Simulation summary

ωB97M-V//PBE0-D3(BJ) predicts that the gas-phase reaction IrCp(cod) → IrCp + cod (cod: 1,5-cyclooctadiene) (remark: not checked against measurements) has a BDE at 298 K of 486.9 kJ/mol, a reaction Gibbs energy, ΔrG, at T = 298 K and p = 1 bar of 423 kJ/mol, a reaction Gibbs energy, ΔrG, at T = 500 K and p = 1 bar of 380 kJ/mol and a reaction Gibbs energy, ΔrG, at T = 700 K and p = 1 bar of 337 kJ/mol. ωB97M(2)//PBE0-D3(BJ) predicts that the gas-phase reaction AlH2Br → AlHBr + H (remark: not checked against measurements) has a BDE at 298 K of 350.1 kJ/mol. ωB97M(2)//PBE0-D3(BJ) predicts that the gas-phase reaction Mg(NiPr2)2 → Mg(NiPr2) + NiPr2 (remark: not checked against measurements) has a BDE at 298 K of 301.2 kJ/mol. CCSD(T)//PBE0-D3(BJ) predicts that the gas-phase reaction SiH3(NSi2H6) → SiH2(NSi2H6) + H (NSi2H6: disilylamido) has a BDE at 298 K of 382.8 kJ/mol. PBE0-D3(BJ) predicts that the gas-phase reaction SeCl(NiPr2) → SeCl + NiPr2 (remark: not checked against measurements) has a BDE at 298 K of 224.3 kJ/mol and an entropy of reaction at 298 K and 1 bar of 177 J/(mol K). r2SCAN-D4//PBE0-D3(BJ) predicts that the gas-phase reaction Ti(OH)4 → Ti(OH)3 + OH (remark: not checked against measurements) has a BDE at 298 K of 453.9 kJ/mol. ωB97M-V//PBE0-D3(BJ) gives the gas-phase reaction TaCl4(NHEt) → TaCl4 + NHEt (remark: not checked against measurements) a BDE at 298 K of 322.7 kJ/mol, a reaction Gibbs energy, ΔrG, at T = 298 K and p = 1 bar of 268 kJ/mol, a reaction Gibbs energy, ΔrG, at T = 500 K and p = 1 bar of 230 kJ/mol and a reaction Gibbs energy, ΔrG, at T = 700 K and p = 1 bar of 192 kJ/mol. PBE0-D3(BJ) gives the gas-phase reaction ZnMe2(CO) → ZnMe2 + CO (remark: not checked against measurements; a ligand is only loosely held) a BDE at 298 K of 3.5 kJ/mol and an entropy of reaction at 298 K and 1 bar of 90 J/(mol K).